Computed values

Within DFT (r2SCAN), Ra2PtCmO6 (Fm-3m) is found to have a minimum Pt–O interatomic distance of 2.01 angstrom, a Cm–O nearest-neighbor distance of 2.26 angstrom and a minimum Ra–O interatomic distance of 3.02 angstrom.
Bi4CaLa2Sc (P2/m) was studied in r²SCAN+rVV10, where its maximum ρλ over the transport axes equals 43.5 ×10⁻¹⁶ Ω m².
Cu2GeTe3 (P1) was studied in r²SCAN+rVV10, where its mean Bader atomic volume of copper equals 16.7 Å3, its mean Bader atomic volume of germanium equals 21.6 Å3 and its mean Bader atomic volume of tellurium equals 34.5 Å3.
Within r²SCAN+rVV10, AsP3Te4Y8 (R-3m) is found to have a mean Bader charge on yttrium atoms of 1.74 e, a mean Bader charge on arsenic atoms of -1.99 e, a mean Bader charge on phosphorus atoms of -2.10 e and a mean Bader charge on tellurium atoms of -1.42 e.
As6Ba5Sn2 (Pbam) was studied in r²SCAN+rVV10, where its mean Bader charge on barium atoms equals 1.33 e, its mean Bader charge on tin atoms equals 0.59 e and its mean Bader charge on arsenic atoms equals -1.30 e.
Within DFT (r2SCAN), BaPa2O6 (P-3m1) is found to have a m_e* (∥ ab) of 8.8 m_e and an electron effective mass along c of 19 m_e.
C10H8Cl2O4 (P-1) was studied in r²SCAN+rVV10 shifted to the HSE06 gap, where its RI (long-wavelength limit) equals 1.75, its ion-clamped dielectric constant equals 3.08, its 589 nm refractive index equals 1.80, its long-wavelength refractive-index anisotropy equals 0.335, its birefringence (λ = 589 nm) equals 0.383 and its Abbe coefficient equals 22.
Pb5S4Se (I4/mmm) was studied in r²SCAN+rVV10, where its hole effective mass in the ab plane equals 0.15 m_e and its effective hole mass along the crystallographic c axis equals 0.23 m_e.
Within DFT (r2SCAN), AgZn4In (F-43m) is found to have a V/N of 16 Å3/atom.
CoF8Li6 (Fm-3m) was studied in r²SCAN+U shifted to the HSE06 gap, where its RI (long-wavelength limit) equals 1.42, its ion-clamped dielectric constant equals 2.02, its 589 nm refractive index equals 1.43, its Abbe coefficient equals 100, its direct absorption onset at α = 1 μm⁻¹ equals 7.15 eV and its calculated absorption edge offset above E_g equals 2.12 eV.
NaGaCl4 (P212121) was studied in r²SCAN+rVV10, where its principal EFG component V_zz at the Na site equals -0.47 ×10²¹ V/m², its asymmetry parameter η of the Na EFG tensor equals 0.14, its Na NQCC (absolute value) equals 1.17 MHz, its highest-frequency Na NQR line equals 0.587 MHz, its principal EFG component V_zz at the Ga site equals 1.25 ×10²¹ V/m² and its asymmetry parameter η of the Ga EFG tensor equals 0.49.
Sr4GaAl3 (Pmm2) was studied in DFT (r2SCAN), where its Ga 4s electron count per atom (filled states) equals 1.4, its gallium 4s band centre (filled states only, Fermi level at zero) equals -5.95 eV, its Ga 4p electron count per atom (filled states) equals 3.0, its gallium 4p band centre (filled states only, Fermi level at zero) equals -1.43 eV, its Al 3p electron count per atom (filled states) equals 2.9 and its aluminum 3p band centre (filled states only, Fermi level at zero) equals -1.36 eV.